* MgHfPdIn intermetallic in F-43m, cubic: rSCAN formation energy per atom -0.41 eV/atom